DFT results

crystal	space group	case	functional	remark	result
two-atom system of uncharged Mg and Tl in free space	-	unrestricted formalism, lowest electronic state obtained	scalar-relativistic ωB97M-V	unlike r2SCAN's	net number of unpaired spins at a separation of 1.8 Å 1
S substituting for Si at the coincidence interface of B20 CoSi(001) with two sheets of graphene	-	1 solute atom/0.77 nm², supercell matching 4:15 surface cells, rotation θ = 15°, ε(graphene) = 0.8%, -3%	RPBE+D4	not checked against measurements; an idealized interface, with no sites tried inside the graphene; the interface was relaxed in a higher electronic state	energy change on moving the solute from a substitutional site in bulk CoSi to the most stable segregation site -2.25 eV
quartz (SiO2)	P3221, trigonal	O self-interstitial (O_i), q = -2	DFT-r2SCAN	such values missed their lab check	ΔEB(O 1s) w.r.t. perfect bulk (initial-state approx., 1 atom, 3.0 Å from defect center) -2.45 eV; initial-state O 1s core-level binding energy shift relative to pristine bulk for an atom 3.1 Å from the defect center (3rd highest value among 3 inequivalent site types at that distance) -2.63 eV; initial-state ΔEB(O 1s) w.r.t. perfect crystal (one atom at r = 3.1 Å from defect center, 2nd highest value of 3 site types at this r) -1.67 eV; initial-state O 1s BE shift vs. pristine bulk (one atom at 3.1 Å from the defect center, highest-valued of 3 distinct environments there) -1.47 eV; ΔEB(O 1s) w.r.t. perfect bulk (initial-state approx., 1 atom, 3.4 Å from defect center) -1.47 eV; ΔEB(O 1s) w.r.t. perfect bulk (initial-state approx., 1 atom, 3.5 Å from defect center) -2.91 eV
amorphous InGaZnO4 (a-InGaZnO4)	-	O atom (bonded to 3 In and 1 Zn; 3.48 Å from the defect) at interstitial H (charge +1; as a hydroxyl; nearest metals Ga at 2.3 Å, Zn at 2.5 Å, Zn at 2.5 Å, In at 2.6 Å and Zn at 2.7 Å)	DFT-r2SCAN	not checked against measurements; a learned potential made the glass; without the cell's charged background, about 0.2 eV higher per unit of positive charge; with the core hole its sign may differ	initial-state contribution to the O 1s binding energy shift from the average over O atoms in the defect-free film -0.25 eV; O 1s binding energy shift in the initial-state approximation, relative to the same atom without the defect 0.07 eV
MgZn2-type KPb2	-	at the r2SCAN equilibrium geometry	HSE06 + Boltzmann transport with a constant relaxation time	the same calculation in r2SCAN missed its lab check on Hall coefficients for a constant mean free path	normal Hall coefficient at 295 K (low field along a, negative for n-type conduction) -3.82 ×10⁻¹⁰ m³/C; low-field ordinary Hall coeff. (295 K, B ∥ c, n-type negative) 1.02 ×10⁻¹⁰ m³/C; ordinary Hall effect (OHE) coefficient averaged over orientations at 295 K (weak field, negative for electrons) -2.21 ×10⁻¹⁰ m³/C
CsRh2As2	I4/mmm, tetragonal	at the r2SCAN equilibrium geometry	LAK + Boltzmann transport with a constant relaxation time	the same calculation in r2SCAN missed its lab check on Hall coefficients for a constant mean free path; so anisotropic that a polycrystal's value can lie far from the mean	normal Hall coefficient at 295 K (low field along a, negative for n-type conduction) -4.41 ×10⁻¹⁰ m³/C; low-field ordinary Hall coeff. (295 K, B ∥ c, n-type negative) -6.34 ×10⁻¹⁰ m³/C; ordinary Hall effect (OHE) coefficient averaged over orientations at 295 K (weak field, negative for electrons) -5.05 ×10⁻¹⁰ m³/C
adsorbed AsH3 on unpassivated Ge(100) with a p(2×2) buckled-dimer reconstruction	-	coverage 0.78 per nm², reacted: split into AsH2 (on Ge) and H (on Ge), 1 As-H bond opened	r2SCAN+rVV10	this method missed its lab check; other products may be lower	reactive adsorption energy relative to the gas-phase molecule (negative = exothermic) -1.56 eV
CH2C adsorbed on Si-terminated tetragonal MoSi2(112)	-	-	rev-vdW-DF2	this method missed its lab check; the surface itself rearranges	E_f (vs. CH4(g), H2(g)) 2.03 eV
OH-terminated wz-CoO(0001), 5.7 bridge-bonded OH per nm², a model for cobalt's native oxide	-	inhibitor layer of 3-hexyne (bound by hexyne + H* → C6H11*), simulation cell cross-section 1.40 nm²	r2SCAN+rVV10	this method missed its lab check on layers' densities and losses; this layer may not form	saturated surface coverage, with filling stopped when sites run out or the energy gain per further molecule is more than 0.5 eV below that of the first 2.8 molecules per nm²
wurtzite-structure ZnO with 50% of its cation sites occupied by Be	-	zero external stress, random alloy modelled by one Zn24Be24O48 SQS	DFT-PBEsol	the same calculation in r2SCAN+rVV10 missed its lab check	ε∞,⊥ 3.85; high-frequency dielectric constant parallel to the c axis 3.94
double Se vacancy on adjacent sites, one on each face of the sheet, in unsupported monolayer 1T-PtSe2	-	-	dielectric-dependent range-separated hybrid r2SCAN	an unsure charge correction; such values missed their lab check	(2+/+) double donor level above the valence band -0.06 eV; (2+/+) double donor level below the conduction band 2.53 eV; vacuum-referenced (+2/+1) charge transition level -6.50 eV
amorphous mixed oxide of indium, gallium and zinc in the atomic proportions 1:1:2	-	O atom (bonded to 3 In and 1 Zn; to 2 In and 2 Zn without the defect; 2.97 Å from the defect) at an O vacancy (charge 0; the missing O was bonded to 1 In, 1 Ga and 2 Zn; nearest metals Ga at 1.7 Å, Zn at 1.7 Å, In at 1.8 Å, Zn at 2.3 Å and In at 3.4 Å)	DFT-r2SCAN	not checked against measurements; a learned potential made the glass; with the core hole its sign may differ	initial-state contribution to the O 1s binding energy shift from the average over O atoms in the defect-free film -0.43 eV; O 1s binding energy shift in the initial-state approximation, relative to the same atom without the defect 0.22 eV
gas-phase dissociative ionization e⁻ + Si(NEtMe)(OMe)3 → Si(NEtMe)(OMe)2⁺ + OCH3 + 2 e⁻	-	-	B2GP-PLYP-D3(BJ)//ωB97X-D3(BJ)	not checked against measurements	thermochemical onset at 0 K 10.72 eV
clean (0001) surface of cobalt	-	band of the symmetric C-H stretch of CH2 bonded to C and S (one mode per cell) at the reacting site after the step EtSH → SEt* + H* (EtSH dissociates at a bond to H), supercell cross-section 0.8 nm²	rev-vdW-DF2	such values missed their lab check in r2SCAN+rVV10; the product may have lower forms	vibrational frequency in the harmonic approximation 2957 cm-1
gaseous NbEtF4	-	name: ethyltetrafluoroniobium	ωB97M-V//ωB97X-D3(BJ)	-	energy of the optimised cation relative to the vertically ionised molecule -1.36 eV; negative-ion energy change on relaxing from the neutral's geometry -0.65 eV
5-cation-layer free-standing (111) slab of cubic P-43m HfO2	-	at -3% biaxial strain, bare, held to its symmetry	r2SCAN on r2SCAN+rVV10 geometries	not checked against measurements	bulk energy change from the unstrained monoclinic (P21/c) phase to the parent crystal at the slab's strain 229.3 meV per cation
gaseous Cr(CO)6	-	name: hexacarbonylchromium	ωB97M-V//ωB97X-D3(BJ)	-	energy of the optimised cation relative to the vertically ionised molecule -0.46 eV
diamond cubic Si	Fd-3m	N on Si's site next to interstitial O, charge 0, spin 1/2, about C1 symmetry, nucleus: Si with 4 Si at 2.35 to 2.36 Å, 5.81 Å from the atom with the most spin	r2SCAN on HSE06 geometries	the isotropic part lacks core polarization	²⁹Si isotropic hyperfine coupling constant -18.7 MHz; anisotropic ²⁹Si hyperfine constant b (A∥ = a + 2b) -2.07 MHz
non-crystalline In-Zn oxide of metal composition In:Zn = 2:1	-	In atom (bonded to 6 O at 2.11 to 2.28 Å), pristine structure from quench run 2	DFT-r2SCAN	such values missed their lab check, which had only other elements; a learned potential made the glass	indium-115 quadrupolar coupling C_Q 66 MHz; electric-field-gradient (EFG) asymmetry η 0.60
RhAl	Pm-3m, cubic	0.2 at.% Rh-rich	PBEsol + transition-state theory with r2SCAN vibrations	the same calculation in r2SCAN missed its lab check on diffusion in compounds; a lower path may exist	Ea of the formula-unit net-transport diffusivity (not tracer) at 300 °C 2.54 eV; common logarithm of the net-transport formula-unit diffusivity (not a tracer diffusivity) in cm²/s at 100 °C -37.9; common logarithm of the net-transport formula-unit diffusivity (not a tracer diffusivity) in cm²/s at 300 °C -25.7; common logarithm of the net-transport formula-unit diffusivity (not a tracer diffusivity) in cm²/s at 400 °C -22.4
dissociation of adsorbed SiI2OCH3 into adsorbed CH3O and SiI2 on the Si-terminated TaSi2(10-12) surface	-	-	rev-vdW-DF2	not checked against measurements	reaction energy with each species adsorbed separately 0.04 eV
Rh	Fm-3m, cubic	freestanding (111) thin film (t = 1.76 nm), 8 atomic layers thick, top surface covered by an ordered oxygen overlayer at 8 atoms nm⁻², T = 300 K, current ∥ [1-21]	PBEsol on rescaled r2SCAN geometries	not checked against measurements; functionals differ widely on its moments	ballistic conductance per unit width 35.8 G₀/nm; G_ballistic/A 1.59 ×10¹⁵ S/m²; ballistic conductance per area normalized to the bulk value 0.684; (σ/τ)/(σ/τ)_bulk at equal constant τ 0.488
a-WO3 surface (4.1 OH nm⁻²) representing the native oxide of tungsten	-	reaction Ru(tmm)(CO)3 → Ru(tmm)(CO)2* + CO (Ru(tmm)(CO)3 = tricarbonyl(trimethylenemethane)ruthenium), simulation cell cross-section 1.46 nm²	r2SCAN+rVV10	one patch of a glass that a learned potential made	qB(reacting O, TS) from Bader charge analysis -0.91 e; qB(reacting Ru, TS) from Bader charge analysis 0.91 e; qB(reacting C, TS) from Bader charge analysis 1.14 e
the reaction Ti(N(CH3)2)3(Cp)* → Ti(CH3NCH2)(N(CH3)2)2(Cp)* + H* on Al-terminated Al3Ti(110)	-	-	RPBE//rev-vdW-DF2	this method puts whole depositions too far uphill	reaction energy with each species adsorbed separately 1.06 eV